DFT results

r2SCAN+rVV10//rev-vdW-DF2 gives CH3NH* dissociation into CH3* and NH* on Ru(10-15) (remark: the same calculation in rev-vdW-DF2 missed its lab check) an activation energy from the adsorbed reactant of 1.61 eV.

RPBE//rev-vdW-DF2 predicts that MoHOCl3* → MoOCl3* + H* on Mo(110) (remark: only an estimate, as no saddle converged) has an activation energy from the adsorbed reactant of 0.41 eV.